Simulation summary

Formula & Space group & Case & Method & Result \\
\hline
Ti2CrN3 & Immm & +1.6% biaxial strain in the (001) plane & WC & density of states within about 0.2 eV of the Fermi level 0.394 states/eV per atom; spin polarisation near the Fermi level -17.53 %; largest spin moment on one atom 1.993 μB \\
InP & I4/mcm & - & WC & density of states within about 0.2 eV of the Fermi level 0.560 states/eV per atom \\
TaVCN & Pmm2 & -0.75% uniaxial strain along [100] & PBE+rVV10L & density of states within about 0.2 eV of the Fermi level 0.668 states/eV per atom \\
TiNbAlC & P$\bar{6}$m2 & uniaxial strain ε = +3% along [0001] & DFT (PBE) & density of states within about 0.2 eV of the Fermi level 0.340 states/eV per atom \\